Computed values

Within r²SCAN, BiAuO2 (space group Pnma, orthorhombic) is found to have a magnetic moment of 0.00 μ_B/atom. Within r²SCAN, LaTiClF6 (space group P4/nmm, tetragonal) is found to have a magnetic moment of 0.00 μ_B/atom. BaPdCu (space group P63/mmc) was studied in r²SCAN+rVV10, where its magnetic moment equals 0.00 μ_B/atom. Ta7Ni18Pd3 (space group P21/m, monoclinic) was studied in r²SCAN, where its magnetic moment equals 0.00 μ_B/atom. V48Ga15BC15O (space group P1, triclinic) was studied in r²SCAN, where its magnetic moment equals 0.00 μ_B/atom. Mg8PdCd7Si16P32 (space group P-4, tetragonal) was studied in r²SCANh, where its magnetic moment equals 0.00 μ_B/atom. Within r²SCAN+U, low-temperature 4H-strontium manganese trioxide is found to have a magnetic moment of 0.00 μ_B/atom. Ge3SiO8 (space group I-42m, tetragonal) was studied in r²SCAN, where its magnetic moment equals 0.00 μ_B/atom.